Calculated properties

PW91 run on La3 Sn1 (Pm-3m, #221), cadmium replacing tin, 1/8 substitution finished: D(E) averaged from about 0.4 eV below to about 0.4 eV above EF = 1.244 states/eV per atom